Simulation summary

Q: What does PBEsol on HSE06 geometries give for a substitutional B impurity neighboring the Mn interstitial in diamond cubic silicon (charge +1, spin 5/2, about C3v symmetry, nucleus: Si with 4 Si at 2.35 to 2.47 Å and 1 Mn at 2.48 Å, 2.48 Å from the atom with the most spin, mean of 3 alike)?
A: The atomic spin population (Voronoi partitioning) is 0.112 electrons.